Computed values

formula  space group  system  observed  method  electronic contribution to the dielectric constant
chloropyromorphite (lead chlorophosphate)  -  -  -  B3LYP  3.78
zircon-type yttrium orthovanadate  -  -  -  PBE  4.21
monoclinic double perovskite strontium yttrium niobate  -  -  -  r2SCANh  4.03
santarosaite (copper metaborate)  -  -  -  HSEsol  3.18
SrGa2O4 (strontium gallate)  P21/c, #14  -  -  PBE0  3.02
BaTi5O11  P21/c  -  -  r2SCAN+D3  5.43
ZnWO4 (zinc tungstate)  P2/c, #13  structure from r2SCAN relaxation  -  r2SCAN with independent particles and HSE06's gap  4.92
powellite (calcium molybdate)  -  -  -  HSE06  3.49
LiBaF3 (lithium barium fluoride)  Pm-3m, #221  structure from r2SCAN relaxation  -  r2SCAN with independent particles and G0W0's gap  2.27
Ga2BaSi2O8  C2/c, #15  -  -  PBE+D3  2.86
bismuthinite (bismuth(III) sulfide)  -  -  electronic permittivity = 10.9 (orthorhombic)  r2SCAN  10.9
NbTbBa2O6  I4/m, #87  -  -  r2SCAN0  4.03